When BaLa4Au5 intermetallic in P4/mmm is calculated with r2SCAN, the electron occupation of the 5d subshell per gold atom is 9.6 and the Au 5d-band center vs. E_F (occupied states) is -4.81 eV.

When NiSb2F8·6H2O in P21/c is calculated with r2SCAN+U+rVV10, the electron occupation of the 2p subshell per oxygen atom is 5.0, the DOS-weighted average of E − E_VBM over occupied O 2p states is -4.01 eV, the electron occupation of the 1s subshell per hydrogen atom is 0.3, the DOS-weighted average of E − E_VBM over occupied H 1s states is -6.86 eV, the electron occupation of the 2p subshell per fluorine atom is 5.6 and the DOS-weighted average of E − E_VBM over occupied F 2p states is -3.10 eV.